DFT results

Within HSE06 band edges on the r2SCAN+rVV10 line-up, the MoN(0001)/w-Ga0.67Sc0.33N(0001)/MoN(0001) junction in short circuit with Mo termination of both electrodes (8 cation planes thick, ordered alloy with zigzag chains of the rarer cation, NiAs-type MoN strained to fit the film, single domain) (remark: this method missed its lab check; an interface reacted) is found to have an electron injection barrier at the electrode from which the polarization points away of 1.43 eV, an electron injection barrier at the electrode to which the polarization points of 1.45 eV, a hole injection barrier at the electrode from which the polarization points away of 2.86 eV and a hole Schottky barrier height with polarization pointing toward the interface of 2.83 eV.

Within HSE06, substitutional Cl on the O site next to an O vacancy defect in monoclinic zirconium dioxide (charge -2, spin 1/2, on the O site with 4 Zr at a mean 2.21 Å and the O site with 3 Zr at a mean 2.09 Å, about C1 symmetry, nucleus: Zr with 6 O at 2.10 to 2.30 Å, with the most spin) (remark: hardly checked against measurements for such a metal; much of the isotropic part may be the PAW potential's error; the isotropic part is numerically unsure by about 3 MHz; the orbital term is left out, and may be large; the isotropic part lacks core polarization) is found to have a ⁹¹Zr principal hyperfine coupling constant of smallest magnitude of 18.2 MHz, a zirconium-91 principal hyperfine coupling (intermediate in magnitude) of 24.6 MHz and a ⁹¹Zr principal hyperfine coupling constant of largest magnitude of 41.3 MHz.

Within LAK on r2SCAN geometries, an O atom (bonded to 2 In and 1 Zn; to 3 In and 1 Zn without the defect; 3.65 Å from the defect) at interstitial H (charge +1; as a hydroxyl; nearest metals In at 2.5 Å, Zn at 2.6 Å, In at 2.6 Å, Zn at 2.7 Å and Ga at 2.9 Å) in reduced-density amorphous InGaZnO4 (ρ = 5.53 g cm⁻³) (remark: such values missed their lab check; a learned potential made the glass; includes a lasting rearrangement of the glass) is found to have a C_Q(¹⁷O) of 5.11 MHz.

a monolayer of SnSe2 atop a polar In2S3 monolayer isostructural with α-In2Se3 (1×1 cell on a 1×1 polar layer, mismatch taken up by the polar layer, as its dipole flips from pointing away from SnSe2 to pointing at it) was studied in rev-vdW-DF2 with spin-orbit coupling (remark: not checked against measurements), where its change in the interlayer electrostatic potential offset (mean over SnSe2 atoms minus mean over polar-layer atoms) equals 1.317 V.

a Si vacancy with added 3 H near the interface of SiO2 on the polar faces of 4H-SiC (d = 3.2 Å into 4H-SiC, interface 1: SiO2/Si-face 4H-SiC(0001)) was studied in TASK (remark: one site in one model; shallow levels aren't counted), where its trap charge state in equilibrium with EF at Ev of 4H-SiC equals 0.00 e and its defect charge state with the Fermi level at the conduction band edge of 4H-SiC equals -1 e.

Within r²SCAN, a Si self-interstitial in 4H-silicon carbide (4H host, defect of charge -2 at the Si site having 4 C atoms between 1.88 and 1.89 Å away) (remark: such values missed their lab check; the frozen core may make Si's shifts 10 to 20% too large) is found to have an initial-state contribution to the Si 2p XPS binding-energy shift from the pristine crystal, averaged over 2 atoms 3.3 Å from the defect centre of -0.70 eV.

interstitial H in amorphous In-Ga-Zn-O with an In:Ga:Zn atomic ratio of 1:3:2 (N = 168 atoms, sample 4, EF − E_CBM = 0, with respect to ½H2) was studied in r²SCAN (remark: a learned potential made the glass; the activation energy is too high, to judge by measurements), where its combined formation (lowest) and long-range migration energy, E_f + Eb, in the +1 charge state equals 0.39 eV.

the reaction O3* → O2* + O* on Rh(111) was studied in harmonic transition-state theory on optB88-vdW//rev-vdW-DF2 (remark: the same calculation in rev-vdW-DF2 missed its lab check on barriers; it probably has a faster way to split; no saddle, as the path falls straight to the products; a reactant or product has no intact minimum), where its lg(k_rev/s⁻¹) at 300 °C, site-normalised, unit coverages equals -8.4.